DFT (PBE) run on KRb3Ni2O4 (#38) finished: average nearest-neighbor distance around K (CN = 5) = 2.950 Å